{"formula": "LiTl₂CoF₆", "sg": "No. 225", "xc": "r²SCAN", "enthalpy of formation [eV atom⁻¹]": -2.32}
{"formula": "InMoO₄", "sg": "No. 65", "xc": "r²SCAN+U", "mean atomic volume [Å^3/atom]": 12.1}
{"formula": "Hg₃V₂O₆(01-1) surface", "sg": "No. 2", "xc": "r²SCAN", "surface formation energy [J/m²]": 0.29}
{"formula": "GeVF₈", "sg": "No. 53", "case": "temperature: 300, mass of: Ge, mass: 195.0", "xc": "Boltzmann equation in r²SCAN+U+rVV10, with Ge's mass set to 195", "remark": "without scattering by spins", "average lattice thermal conductivity at 300 K (BTE, r2SCAN+U) with the atomic mass of one element changed [W/mK]": 4.49, "lattice thermal conductivity along the most conductive direction at 300 K from the Boltzmann transport equation (r2SCAN+U, atomic mass of one element changed) [W/mK]": 7.74, "isotopically pure κ_lat at 300 K (orientational average, phonon BTE, r²SCAN+U, mass substitution on one element) [W/mK]": 4.53}